Calculated properties

1. Fe₈O₂₄Sc₄SrV₂ (No. 164): r2SCAN+U total magnetic moment per atom 0.00 μ_B/atom
2. Li₂P₃SSc₃ (No. 156): r2SCAN total magnetic moment per atom 0.00 μ_B/atom
3. Y2Mo2O7 (Fd-3m): r2SCAN maximum magnetic moment on an individual atom 1.14 μ_B, J_s 0.34 T, Fermi-level spin polarization magnitude 100 %, min(E_non-FM) − E_FM 30 meV per magnetic atom
4. BaInNiO₄ (No. 2): r2SCAN+U total magnetic moment per atom 0.00 μ_B/atom
5. Sc4MgSi2 (Pbcm): r2SCAN heat of formation -0.58 eV atom⁻¹
6. ScCoPdSn (P4/nmm): PBEsol ρ 8.68 g cm⁻³, E_hull (compound itself excluded from the hull) 15 meV per atom, DOS(E_F) 0.39 per eV per atom
7. LiS₃Zr₂ (No. 194): r2SCAN (remark: the magnetic order is undecided) total magnetic moment per atom 0.09 μ_B/atom
8. MnScTiO5 (Cc): r2SCAN+U maximum magnetic moment on an individual atom 3.31 μ_B, J_s 0.00 T, min(E_non-FM) − E_FM -10 meV per magnetic atom
9. CsMgAlF6 (Imma): r2SCAN shear elastic modulus 43 GPa, tensile modulus 106 GPa
10. Hf₂N₄Ti (No. 62): r2SCAN+rVV10 ρ 8.93 g cm⁻³, E_hull (compound itself excluded from the hull) 23 meV per atom, cohesive energy E_c 7.22 eV atom⁻¹
11. Fe₂GaGeMn₂ (No. 156): r2SCAN ρ 7.78 g cm⁻³, E_hull (compound itself excluded from the hull) 87 meV per atom, cohesive energy E_c 3.83 eV atom⁻¹, DOS(E_F) 0.50 per eV per atom
12. Mn3PdF8 (R-3): r2SCAN+U ρ 4.82 g cm⁻³, E_hull (compound itself excluded from the hull) 24 meV per atom